DFT (r2SCAN) run on Σ5 (310)[001] symmetric tilt CSL boundary in L1₂ Al3Sc with Al substituted by Ti, solute on the roomiest Al site, 1.06 nm² of boundary per solute atom (remark: not checked against measurements) finished: solute segregation energy, referenced to a substitutional site in bulk Al3Sc (negative values favour segregation) = 0.10 eV